Crystal, Symmetry, System, Method, Remark, Result
BiRuO3, "R3c, rhombohedral", -, RPBE, doubtful, density of states within about 0.4 eV of the Fermi level 0.623 states/eV per atom
tau-boride Ti3Co20B6, -, -, AM05, -, density of states within about 0.4 eV of the Fermi level 1.132 states/eV per atom; spin polarisation near the Fermi level -41.41 %; largest spin moment on one atom 1.018 μB
C11b tungsten disilicide, -, "rhenium replacing tungsten (Re_W), sublattice concentration 1/9", DFT-PBE, -, density of states within about 0.4 eV of the Fermi level 0.149 states/eV per atom
ordered Si2.5Ge0.5C2, "Cm, monoclinic", "nitrogen replacing carbon (N_C) (site 4 of 4), 8.33% N doping", DFT-r2SCAN, -, density of states within about 0.4 eV of the Fermi level 0.121 states/eV per atom
MoPt2Si3, "Pmc21, orthorhombic", "neutral platinum on the molybdenum site (Pt_Mo), 24-atom supercell", vdW-DF-cx, -, density of states within about 0.4 eV of the Fermi level 0.239 states/eV per atom
Co2Pd, "P-3m1, trigonal", (0001) biaxial strain ε = -1% (a {111} plane of the underlying cubic structure), PW91, "doubtful: the average over energy may be far from the value at the Fermi level itself, and can even change the other way", density of states within about 0.4 eV of the Fermi level 0.987 states/eV per atom; spin polarisation near the Fermi level -58.67 %
InBP2, "R3m, rhombohedral", "neutral phosphorus on the indium site (P_In), 28-atom supercell", DFT-PBEsol, -, density of states within about 0.4 eV of the Fermi level 0.073 states/eV per atom
BaPd2BiAs, P4mm, -, DFT-r2SCAN, -, density of states within about 0.4 eV of the Fermi level 0.538 states/eV per atom; energy of mixing from BaPd2As2 and BaPd2Bi2 in the P4/mmm structure -3.319 meV/atom
YCo4Ni, "Cmmm, orthorhombic", -, revPBE, -, density of states within about 0.4 eV of the Fermi level 1.278 states/eV per atom; spin polarisation near the Fermi level -64.20 %; largest spin moment on one atom 1.564 μB
HfZr2Ti2N5, "C2/m, monoclinic", "tantalum replacing zirconium (Ta_Zr), 25% Ta doping", DFT-PBEsol, -, density of states within about 0.4 eV of the Fermi level 0.383 states/eV per atom
ordered Ta0.4Nb0.6N, "P-6m2, hexagonal", "neutral boron interstitial (B_i), 40-atom supercell", DFT-PBE, -, density of states within about 0.4 eV of the Fermi level 0.170 states/eV per atom
copper (Cu), "I4/mmm, tetragonal", "neutral lattice vacancy (V_Cu), -0.8% biaxial strain in the (001) plane, 27-atom supercell", DFT (LDA), doubtful, density of states within about 0.4 eV of the Fermi level 0.310 states/eV per atom
ordered Si3.5Ge1.5C2, "Imm2, orthorhombic", "nitrogen replacing carbon (N_C) (site 1 of 2), 25% N doping", rSCAN, -, density of states within about 0.4 eV of the Fermi level 0.205 states/eV per atom
ReWMoO9, "P3m1, trigonal", -, DFT-PBEsol, -, density of states within about 0.4 eV of the Fermi level 0.138 states/eV per atom
fcc silver, -, -, SCAN, doubtful, density of states within about 0.4 eV of the Fermi level 0.261 states/eV per atom
rocksalt titanium nitride, -, -, DFT-PBEsol, -, density of states within about 0.4 eV of the Fermi level 0.410 states/eV per atom
titanium monoxide (TiO), "P-62m, hexagonal", "lead replacing titanium (Pb_Ti) (6-fold site), 16.7% Pb doping", DFT-PBE, -, density of states within about 0.4 eV of the Fermi level 0.388 states/eV per atom
Ag2AlGaO2Se2, Pm, -, DFT (LDA), -, density of states within about 0.4 eV of the Fermi level 0.238 states/eV per atom
ζ′-Au5Sn, -, "indium replacing tin (In_Sn), sublattice concentration 1/4", DFT-PBE, doubtful, density of states within about 0.4 eV of the Fermi level 0.304 states/eV per atom
WMoCuAl5, "P4/mmm, tetragonal", -, DFT-PBEsol, -, density of states within about 0.4 eV of the Fermi level 0.162 states/eV per atom
Pt2Al3, "P-3m1, trigonal", "neutral aluminum vacancy (V_Al) (11-fold site), 30-atom supercell", TPSS, -, density of states within about 0.4 eV of the Fermi level 0.262 states/eV per atom
CoCuO4, "Cmmm, orthorhombic", -, DFT-PBEsol, -, density of states within about 0.4 eV of the Fermi level 0.748 states/eV per atom; spin polarisation near the Fermi level -16.39 %; largest spin moment on one atom 0.912 μB
HfZn2Ge, "P4/mmm, tetragonal", "neutral carbon interstitial (C_i), 32-atom supercell", DFT-PBE, -, density of states within about 0.4 eV of the Fermi level 0.319 states/eV per atom
NbWSi4, "Cmmm, orthorhombic", "neutral niobium on the tungsten site (Nb_W), 36-atom supercell", optB88-vdW, -, density of states within about 0.4 eV of the Fermi level 0.273 states/eV per atom